According to HSE06 hybrid DFT, manganese beryllium phosphide (MnBe₂P₂) (Pnnm) has a theoretical VBM–CBM gap of 0.59 eV.

According to r²SCAN+D4, W₂Ta₂LaO₁₁ClF (P2₁/m) has a density of 6.65 g/cm3, an energy relative to the most stable decomposition products of 127 meV/atom and a DOS at the Fermi level of 0.25 per eV per atom.

According to r2SCAN meta-GGA, ZrAgIn intermetallic (Pnma) has a density of 8.46 g/cm3, an energy relative to the most stable decomposition products of 116 meV/atom, an E_coh of 3.83 eV atom⁻¹ and a DOS at the Fermi level of 0.62 per eV per atom.

At the r²SCAN+U level, WFe₂MgSr₆O₁₄ (P4) shows a relative mass loss Δm/m0 for the first O₂ release step of 1.5 %.